First-principles data

first-order saddle point along the gas-phase oxidative-addition pathway from Pt(CH3)2(CO) + H2O to PtH(CH3)2(OH)(CO), singlet path by ωB97X-D3(BJ) -> r(O–H) for the bond being broken 1.72 angstrom, Mayer bond order of the breaking O–H bond 0.21, r(Pt–O) for the bond being formed 2.08 angstrom, Mayer bond order (MBO) of the Pt–O bond being formed 0.61, r(Pt–H) for the bond being formed 1.53 angstrom, Mayer bond order (MBO) of the Pt–H bond being formed 0.82
hydroxylated m-HfO2(-111) (2.3 terminal OH and 2.3 μ-OH per nm²), band of the C-C stretch of CH bonded to two C and Hf (the lower in wavenumber of 2 such; 2 modes per cell) at the reacting site after the step O-H* + HfCp2Cl2 → O-Hf(C5H5)2Cl* + HCl, 1.3 nm² cell by r2SCAN+rVV10 (remark: not checked against measurements; the product may have lower forms) -> infrared band strength per cell for out-of-plane polarisation 0.3 km/mol
niobium cluster (n = 6) on a monolayer MoTe2 support, unreacted with the surface by PBEsol (remark: the same calculation in r2SCAN+rVV10 missed its lab check; the flat form isn't level) -> E(heaped or upright) − E(flat-lying) -2.31 eV
the gas-phase dissociative ionization e⁻ + CrO2Et2 → CrO2Et + C2H5⁺ + 2 e⁻ by CCSD(T)//ωB97X-D3(BJ) (remark: not checked against measurements; some of this molecule's thresholds have a large triples correction) -> Eth (thermochemical, 0 K) 10.20 eV
a-In–Ga–Zn–O with cation ratio In:Ga:Zn = 3:1:1, O atom (bonded to 3 In and 1 Ga at 1.89 to 2.40 Å), defect-free, quenched sample 6 by LAK on r2SCAN geometries (remark: such values missed their lab check; a learned potential made the glass) -> electric quadrupole coupling constant C_Q of the O-17 nucleus -2.94 MHz
cubic ordered Mg0.125Zn0.875Se in F-43m, #216, Co_Mg defect, an ordered alloy, in the growth that favours it most, with chemical potentials relative to the elements of -0.13 eV for Co and -2.42 eV for Mg by r2SCAN with HSE06 band edges (remark: not checked against measurements) -> formation energy E_f of the defect with charge 0 for a Fermi level at the top of the valence band -0.12 eV, formation energy E_f of the defect with charge -1 for a Fermi level at the top of the valence band 2.23 eV, formation energy with the Fermi level at midgap -0.12 eV
Si, substitutional Au next to a vanadium interstitial defect, in its lowest form at each charge by DD-r2SCAN (remark: the spin is unsure) -> P_min (q = 0), lowest principal value of the elastic dipole tensor Pij (P > 0 for expansion) 2.9 eV, middle principal value of the elastic dipole tensor Pij at q = 0 (positive = expands the crystal) 5.4 eV, largest eigenvalue of the defect force-dipole tensor at charge 0 (positive when the defect expands the lattice) 8.9 eV
baddeleyite (O2Zr), Os_Zr defect, charge -2 by r2SCAN -> Bader atomic charge at a single O site (distance to defect centre: 2.0 Å) -1.21 e, net Bader charge of one oxygen atom located 2.1 Å from the center of the defect, for the lower-valued of 2 kinds of site there -1.29 e, mean net Bader charge of 2 oxygen atoms located 2.1 Å from the center of the defect (algebraically higher of 2 site types there) -1.21 e, Bader atomic charge at a single O site (distance to defect centre: 2.2 Å) -1.32 e, Bader atomic charge at a single O site (distance to defect centre: 2.3 Å) -1.30 e, Bader atomic charge at a single Zr site (distance to defect centre: 2.8 Å) 2.54 e
a-In–Ga–Zn–O with cation ratio In:Ga:Zn = 1:4:1, 13 non-hydroxyl O atoms (those within 4 Å of the defect) at interstitial H (charge -1; as a hydroxyl; nearest metals Ga at 2.5 Å, Ga at 2.5 Å, Ga at 2.7 Å, Ga at 2.9 Å and Zn at 2.9 Å) by r2SCAN (remark: not checked against measurements; a learned potential made the glass; metals trap two of the electrons, and in HSE06 such forms are almost never as stable as charge +1; includes a lasting rearrangement of the glass; without the cell's charged background, about 0.2 eV higher per unit of positive charge) -> mean O 1s ΔBE (initial state, same atoms, defective minus defect-free) -0.37 eV
formation of the Co(CO)⁺/SiCl3⁻ ion pair in electron collisions with free Co(SiCl3)(CO) molecules by CCSD(T)//ωB97X-D3(BJ) (remark: not checked against measurements) -> Eth (thermochemical, 0 K) 7.02 eV
bare Ta(110), intact adsorbed hexafluoroacetylacetone (enol), coverage 0.81 per nm² by r2SCAN on r2SCAN+rVV10 geometries -> work function with the adsorbate present 4.78 eV
InMe3 adsorbed on GaN(0001), with three F for every four top Ga atoms, coverage 0.95 per nm², reacted: split into InC2H6 (on F and Ga) and CH3 (on Ga), 1 In-C bond opened by r2SCAN+rVV10 (remark: the slab has an unscreened polarization field) -> non-local dispersion part of the adsorption energy -0.46 eV
bare (0001) face of beta-Si3N4, C atom (in C5MoO5; bonded to O and Mo, and to N of the surface; C-O 1.27 Å, C-Mo 2.06 Å, C-surface N 1.44 Å) of reacted Mo(CO)6 (split into C5MoO5 (on N and Si) and CO (on N and Si)), coverage 0.67 per nm² by r2SCAN ΔSCF on r2SCAN+rVV10 geometries (remark: not checked against measurements; the surface is metastable, as it has a lower form; other products may be lower; less sure, as electrons probably drifted into a level that the hole pulls down) -> C 1s XPS chemical shift vs. C bonded to O and Mo in gaseous molybdenum hexacarbonyl -0.73 eV, final-state (screening) part of the C 1s shift (relative to C bonded to O and Mo in gaseous hexacarbonylmolybdenum) -1.98 eV
amorphous In-Zn oxide (In:Zn = 1:5), O atom (bonded to 2 In and 2 Zn; 3.25 Å from the defect) at an O vacancy with one H 2.2 Å away (charge -1; as H on metal; the missing O was bonded to 4 Zn; the metals nearest to the vacant site are Zn at 1.6 Å, Zn at 1.6 Å, Zn at 1.9 Å, Zn at 2.3 Å and Zn at 3.4 Å) by HSE06 on r2SCAN geometries (remark: such values missed their lab check; a learned potential made the glass; it may ionize in a larger cell; metals trap two of the electrons, and in HSE06 such forms are almost never as stable as charge +1) -> electric quadrupole coupling constant C_Q of the O-17 nucleus 2.96 MHz
gaseous MgBr(OH), name: bromo(hydroxo)magnesium by G0W0@ωB97X-D3(BJ)//ωB97X-D3(BJ) (remark: not checked against measurements) -> binding energy of the occupied level numbered 2 from the HOMO, degenerate sets counted once 11.4 eV, binding energy of the occupied level numbered 3 from the HOMO, degenerate sets counted once 11.9 eV, binding energy of the occupied level numbered 4 from the HOMO, degenerate sets counted once 16.6 eV, binding energy of the occupied level numbered 5 from the HOMO, degenerate sets counted once 23.3 eV, binding energy of the occupied level numbered 6 from the HOMO, degenerate sets counted once 29.7 eV
reaction Ru(CH3)Cp(CO)2* → RuCp(CO)2* + CH3* on Ru(0001) precovered with 10.1 O per nm², 1.59 nm² cell by harmonic transition-state theory on rev-vdW-DF2 (remark: this method missed its lab check on clean surfaces' barriers; any barrier to entering the layer is left out; may be too fast, as any rise to the separated fragments isn't counted) -> log10(sr) at 300 °C, with sr the reactive sticking coefficient without blocking by the layer -5.6
a-SiO2 (1.4 free OH nm⁻²), etch step (*O)3Si(OH) + HCl(g) → (*O)3SiCl + H2O(g) (HCl replacing OH), at the Si that starts bonded to O at 1.62, O at 1.64, O at 1.64 and O at 1.66 Å, whose 1.62 Å bond breaks, 1.45 nm² cell by r2SCAN+rVV10 (remark: not checked against measurements; one patch of a glass that a learned potential made; one site of one small amorphous model; the surface is metastable, as it has a lower form) -> pre-reaction adsorption energy (negative = favorable) -0.50 eV
theta-Al2O3, F_O-F_O pair, charge -1, spin 1/2, on the O site with 3 Al at a mean 1.83 Å and the O site with 3 Al at a mean 1.79 Å, about C1 symmetry, nucleus: O with 3 Al at 1.75 to 1.90 Å, 3.06 Å from the atom with the most spin by PBEsol on HSE06 geometries -> isotropic hyperfine interaction with the oxygen-17 nucleus -44.3 MHz, axial component of the ¹⁷O hyperfine tensor, (A∥ − A_iso)/2 -4.14 MHz, ¹⁷O CQ 2.44 MHz, N↑ − N↓ in the atom's Voronoi cell 0.038 electrons
gas-phase reaction WOF4 + HBr → WOBrF3 + HF by transition-state theory with Eckart tunneling on PW6B95-D3(BJ)//ωB97X-D3(BJ) (remark: the same calculation in ωB97M-V missed its lab check on rates) -> log₁₀ of the second-order rate constant (cm³ molecule⁻¹ s⁻¹) in the infinite-pressure limit at 100 °C -20.4, log₁₀ of the second-order rate constant (cm³ molecule⁻¹ s⁻¹) in the infinite-pressure limit at 200 °C -18.9, log₁₀ of the second-order rate constant (cm³ molecule⁻¹ s⁻¹) in the infinite-pressure limit at 300 °C -17.8, log₁₀ of the second-order rate constant (cm³ molecule⁻¹ s⁻¹) in the infinite-pressure limit at 400 °C -17.1
the reaction CH3CH(CH3)CH3* → CH3CH(CH2)CH3* + H* on Al/Ru-terminated RuAl(110) by r2SCAN+rVV10//rev-vdW-DF2 (remark: the same calculation in rev-vdW-DF2 missed its lab check; the slab's lower magnetic state isn't used) -> forward activation barrier from the adsorbed reactant 0.63 eV, apparent activation barrier, referenced to the gas-phase reactant -0.02 eV
amorphous In-Ga oxide (In:Ga = 3:1), In atom (bonded to 5 O; 3.63 Å from the defect) at interstitial H (charge +1; as a hydroxyl; nearest metals In at 2.6 Å, Ga at 2.6 Å, Ga at 2.7 Å, In at 2.9 Å and In at 2.9 Å) by r2SCAN (remark: not checked against measurements; a learned potential made the glass; without the cell's charged background, about 0.2 eV higher per unit of positive charge; with the core hole its sign may differ) -> initial-state chemical shift of the In 1s binding energy from its mean in the defect-free film -0.12 eV, defect-induced initial-state shift in the In 1s binding energy of the same atom 0.12 eV
bare Mo(110), surface Mo atom (bonded to H and 10 Mo, and to Si of the adsorbate; level with the adsorbate-free surface's top heavy atom; one of 3 alike) beside intact adsorbed SiH3Cl, coverage 0.89 per nm² by r2SCAN on r2SCAN+rVV10 geometries (remark: at best metastable, as a reacted form is lower) -> net Bader charge of the molybdenum atom in the ground state 0.13 e, Bader charge on core-ionised Mo, counting the hole's positive charge -0.35 e
threefold-coordinated Si atom with one dangling bond and three O neighbours, near the interface between SiO2 and Si0.75Ge0.25(110) strained to the Si lattice, 4.3 Å into the amorphous SiO2 from interface 2, total charge 0, reaction: Si-H + NH3 → Si-NH2 + H2 by HSE06 (remark: one path at one site in one model; an end point may not be fully relaxed; may include a change elsewhere in the stack; more than one step, with one saddle converged; the path dips below its end; not checked against measurements) -> Ea,rev 1.55 eV
O_i point defect near the interface of a-Al2O3 on a-In3GaZn2O8, 2.6 Å into the amorphous In3GaZn2O8 from interface 2, bonded to 1 O + 1 Zn at charge +1, bonded to 1 Ga + 1 In + 1 Zn at charge -2, Fermi level at the VBM of amorphous In3GaZn2O8, against O2 molecules by HSE06 (remark: one site in one model; its depth differs with its charge; not checked against measurements) -> formation energy, charge state -1 2.34 eV, formation energy, charge state -2 3.57 eV